Calculations on the recoil ejection of HfF4 from the surface of non-crystalline HfO<sub>2</sub> bearing 6.7 OH nm⁻², then with F in place of OH at 6.7 nm⁻² (11.78 eV recoil along the outward surface normal applied to HfF<sub>4</sub> as a unit, bridging ligands included, 2 Hf-O and 3 F-Hf surface bonds, Hf 1.90 Å beneath the topmost atom, 1.19 nm² supercell, T = 0 K, single MD trajectory) with r2SCAN molecular dynamics (remark: may be off, as the trajectory didn't conserve energy well; a learned potential made the glass) yield a sphere-integrated magnetic moment on the HfF<sub>4</sub> fragment after 20.04 fs of 0.00 Bohr magnetons, a sphere-integrated magnetic moment on the HfF<sub>4</sub> fragment after 41.04 fs of 0.00 Bohr magnetons, a sphere-integrated magnetic moment on the HfF<sub>4</sub> fragment after 65.04 fs of 0.00 Bohr magnetons, a sphere-integrated magnetic moment on the HfF<sub>4</sub> fragment after 100.96 fs of 0.00 Bohr magnetons, a sphere-integrated magnetic moment on the HfF<sub>4</sub> fragment after 150.64 fs of 0.00 Bohr magnetons and a sphere-integrated magnetic moment on the HfF<sub>4</sub> fragment after 220.03 fs of 0.00 Bohr magnetons. With r2SCAN, we obtain for tetragonal P42/nmc ZrO<sub>2</sub> co-doped with La on 3.12% of cation sites and H on 1.56% of anion sites (zero pressure, one Zr<sub>31</sub>LaO<sub>63</sub>H SQS) (remark: the same calculation in r2SCAN+rVV10 missed its lab check; functionals disagree widely) a mean strain-clamped static permittivity, electronic plus ionic of 85.9, a smallest principal value of ε<sub>r</sub>^S (static) of 18.6, an intermediate principal static dielectric constant (strain-clamped) of 85.0 and a largest principal static ε<sub>r</sub> at constant strain of 154.2. Calculations on an O atom (bonded to 1 In and 2 Ga; 2.73 Å from the defect) at interstitial H (charge -1; as H on metal; nearest metals Zn at 1.6 Å, Ga at 1.8 Å, Ga at 2.6 Å, Ga at 3.2 Å and In at 3.2 Å) in amorphous In-Ga-Zn oxide (In:Ga:Zn = 1:2:1) with HSE06 on r2SCAN geometries (remark: such values missed their lab check; a learned potential made the glass; usually not the lowest form at this charge; includes a lasting rearrangement of the glass) yield a NQCC C_Q for ¹⁷O of 4.96 MHz. With r2SCAN, we obtain for an O atom (bonded to 1 In, 1 Ga and 1 Zn; 3.92 Å from the defect) at an O vacancy with one H 4.0 Å away (charge -1; as H on metal; the missing O was bonded to 2 In and 1 Ga; the metals nearest to the vacant site are Zn at 1.7 Å, In at 2.0 Å, In at 2.5 Å, Zn at 3.0 Å and Ga at 3.5 Å) in amorphous InGaZnO<sub>4</sub> quenched at 270 K/ps (remark: not checked against measurements; a learned potential made the glass; it may ionize in a larger cell; metals trap two of the electrons, and in HSE06 such forms are almost never as stable as charge +1; without the cell's charged background, about 0.2 eV higher per unit of positive charge; with the core hole its sign may differ) an initial-state ΔBE(O 1s) vs. the O mean in the defect-free film of -0.44 eV and an initial-state O 1s core-level binding energy shift relative to the same atom in the defect-free structure of -0.03 eV. Calculations on the reaction Al(acac)(CH3)* → Al(acac)* + CH3* on Al/Cu-terminated θ-CuAl2(101) (acac: acetylacetonate) with rev-vdW-DF2 (remark: this method puts whole depositions too far uphill) yield a surface reaction energy ΔE, each adsorbate in its own cell of 0.75 eV. With HSE06 on r2SCAN geometries, we obtain for a Zn atom (bonded to 4 O at 1.96 to 2.05 Å) in amorphous oxide of In and Zn in the atomic ratio 1:3 (no defects, quench #6) (remark: such values missed their lab check; a learned potential made the glass) a C_Q(⁶⁷Zn) of 16.1 MHz. Calculations on the Mg<sub>Ga</sub>-Mg<sub>Ga</sub> complex in wurtzite gallium nitride (charge -1, spin 1/2, about Cs symmetry, nucleus: Ga with 4 N at 1.91 to 1.96 Å, 3.7 Å from the atom with the most spin, mean of 2 alike) with PBEsol on HSE06 geometries (remark: the isotropic part lacks core polarization) yield a ⁶⁹Ga isotropic hyperfine coupling of -12.4 MHz and a dipolar hyperfine coupling T(⁶⁹Ga) (A∥ = A<sub>iso</sub> + 2T) of 0.23 MHz. With PBEsol, we obtain for Cl on Se's site in 2H-WSe2 (P63/mmc) (2H polytype, at the measured lattice, charge +1, C3v symmetry, local vibrational mode: the only one) (remark: may lie within the host's longitudinal optical band) a ν<sub>harm</sub> of 313 cm^-1.